{"formula": "HHgOF", "sg": "Pnma, No. 62", "xc": "AM05", "remark": "without LO-TO splitting", "highest-frequency Γ mode without LO–TO splitting [cm-1]": 3024}